Computed values

1. CsRbCaCl4 (cesium rubidium calcium chloride) (I4mm), (100) surface plane, 10.6 Å slab: GAM VBM depth below vacuum 6.14 eV
2. Ba2SeTe (P4/mmm), (110) surface plane, 16.9 Å slab: PBEsol VBM depth below vacuum 4.37 eV
3. PbTe2 (lead telluride) (Pa-3), (001) surface plane, 15.3 Å slab: PBEsol VBM depth below vacuum 4.26 eV
4. KPF6 (potassium hexafluorophosphate) (R-3), (11-20) surface plane, 3.7 Å slab: PBEsol VBM depth below vacuum 8.95 eV
5. ScAgTe2 (P-421m), (001) surface, 4.6 Å film: mBEEF VBM depth below vacuum 6.01 eV
6. Rb2AsOF5 (I4mm), (100) surface, 5.9 Å film: PBEsol VBM depth below vacuum 6.26 eV
7. Si2Se, neutral Se-on-Si antisite (next to 2 Se and 2 Si) in a sheet, 24-atom cell: r2SCAN (remark: doubtful) VBM depth below vacuum 4.94 eV
8. Ga5InTe4S2 (Cm), 2D sheet, thickness 1 layer: LDA (remark: doubtful) VBM depth below vacuum 5.54 eV
9. pyrite PdN2 (Pa-3), (110) surface, 3.4 Å film: HLE17 VBM depth below vacuum 5.61 eV
10. RbHgF2Br (P21/m), (010) surface, 9.7 Å film: SCAN+rVV10 VBM depth below vacuum 6.51 eV
11. CaAs2 (calcium arsenide) (Pnma), (010) surface plane, 3.8 Å slab: PBEsol VBM depth below vacuum 4.30 eV
12. Ag2CaGeF8 (Cmmm), (010) surface plane, 3.8 Å slab: LDA VBM depth below vacuum 6.65 eV